Simulation summary

Calculations on orthorhombic ScCa₂TaO₆ (scandium calcium tantalum oxide) [No. 25] with LAK (remark: doubtful) yield a mean electron mass of 0.84 electron masses. With PBE, we obtain for orthorhombic intermetallic PtPd₅ [No. 47] a density of 13.13 g/cm³, a mean distance to the nearest neighbour of 2.784 Å, a lattice constant a of 2.784 Å, a lattice constant b of 3.946 Å, a lattice constant c of 8.368 Å and a mean distance from the Pd site to its 12 nearest neighbours of 2.788 Å.